DD-PBE0 on HSE06 geometries predicts that a pair made of a nitrogen-on-carbon substitution and a silicon vacancy (N(C)–V(Si)) in 3C-silicon carbide [F-43m, no. 216] (3C polytype, charge 0, spin 3/2, about C3v symmetry, nucleus: Si with 4 C at 1.88 to 1.89 Å, 4.61 Å from the atom with the most spin, mean of 6 alike) (remark: a state with opposed spins is lower; not HSE06's ground state; the isotropic part lacks core polarization) has a ²⁹Si isotropic hyperfine coupling constant of -2.11 MHz and an anisotropic ²⁹Si hyperfine constant b (A∥ = a + 2b) of -0.43 MHz.
r²SCAN on HSE06 geometries gives the calcium interstitial (Caᵢ) in silicon (charge +1, spin 1/2, about C3v symmetry, nucleus: Si with 4 Si at 2.35 to 2.36 Å, 5.98 Å from the atom with the most spin, mean of 3 alike) (remark: probably depends on the cell's size; the isotropic part lacks core polarization) a ²⁹Si isotropic hyperfine coupling constant of -23.8 MHz and an anisotropic ²⁹Si hyperfine constant b (A∥ = a + 2b) of -0.41 MHz.
r²SCAN on HSE06 geometries gives a tin-on-silicon substitution (Sn(Si)) in β-silicon nitride [P6₃/m, no. 176] (charge -1, spin 1/2, about Cs symmetry, nucleus: Si with 4 N at 1.71 to 1.73 Å, 5.88 Å from the atom with the most spin, mean of 2 alike) (remark: this charge is never the stable one; the isotropic part lacks core polarization) a ²⁹Si isotropic hyperfine coupling constant of -7.97 MHz and an anisotropic ²⁹Si hyperfine constant b (A∥ = a + 2b) of -0.34 MHz.
DD-PBE0 on HSE06 geometries predicts that a pair made of a gallium-on-silicon substitution and a nitrogen-on-oxygen substitution (Ga(Si)–N(O)) in quartz (silica) [P3₂21, no. 154] (charge +1, spin 1/2, about C1 symmetry, nucleus: Si with 3 O at 1.59 to 1.63 Å and 1 N at 1.82 Å, 1.82 Å from the atom with the most spin) (remark: the isotropic part lacks core polarization) has a ²⁹Si isotropic hyperfine coupling constant of 22.0 MHz and an anisotropic ²⁹Si hyperfine constant b (A∥ = a + 2b) of -1.13 MHz.
PBEsol on HSE06 geometries predicts that a pair made of an oxygen antisite on the nitrogen site and the hydrogen interstitial (O(N)–Hᵢ) in sinoite (disilicon dinitride oxide) (charge +1, spin 1/2, about C1 symmetry, nucleus: Si with 1 O at 1.62 Å and 3 N at 1.72 to 1.73 Å, 2.85 Å from the atom with the most spin) (remark: this charge is never the stable one; the isotropic part lacks core polarization) has a ²⁹Si isotropic hyperfine coupling constant of -0.91 MHz and an anisotropic ²⁹Si hyperfine constant b (A∥ = a + 2b) of -0.56 MHz.